We ran r2SCAN on a Ga atom (bonded to 4 O; 1.90 Å from the defect) at an O vacancy (charge +2; the missing O was bonded to 2 Ga and 1 Zn; nearest metals Ga at 1.9 Å, Ga at 2.1 Å, Zn at 2.5 Å, Ga at 3.4 Å and Ga at 3.5 Å) in amorphous Ga-Zn oxide (Ga:Zn = 2:1) (remark: such values missed their lab check; a learned potential made the glass) and found that its ⁷¹Ga quadrupole coupling constant (C_Q) is 17.0 MHz and its asymmetry ηQ of the quadrupole coupling tensor is 0.68.
We ran HSE06 on r2SCAN geometries on a Ga atom (bonded to 4 O; 2.31 Å from the defect) at interstitial H (charge +1; as a hydroxyl; nearest metals Ga at 2.3 Å, Ga at 2.5 Å, Zn at 2.6 Å, Ga at 2.6 Å and Zn at 3.1 Å) in a-GaZnO (Ga:Zn = 5:1) (remark: such values missed their lab check; a learned potential made the glass) and found that its ⁷¹Ga quadrupole coupling constant (C_Q) is -25.6 MHz.
When a Ga atom (bonded to 4 O; 3.24 Å from the defect) at an O vacancy holding one H (charge -1; as H on metal; the missing O was bonded to 3 Ga; nearest metals Ga at 1.6 Å, Ga at 1.7 Å, Ga at 2.1 Å, Ga at 3.4 Å and Ga at 3.5 Å) in amorphous indium gallium zinc oxide with an atomic ratio of In:Ga:Zn = 1:4:1 is calculated with LAK on r2SCAN geometries (remark: such values missed their lab check; a learned potential made the glass; metals trap two of the electrons, and in HSE06 such forms are almost never as stable as charge +1; the sign means little, as η is near 1), the ⁷¹Ga quadrupole coupling constant (C_Q) is 9.8 MHz.
We ran LAK on r2SCAN geometries on a Ga atom (bonded to 4 O; 2.95 Å from the defect) at an O vacancy (charge 0; the missing O was bonded to 3 In and 1 Ga; nearest metals In at 1.7 Å, Ga at 2.1 Å, In at 2.3 Å, In at 2.4 Å and Ga at 3.0 Å) in a-InGaO (In:Ga = 1:2) (remark: such values missed their lab check; a learned potential made the glass) and found that its ⁷¹Ga quadrupole coupling constant (C_Q) is 25.4 MHz.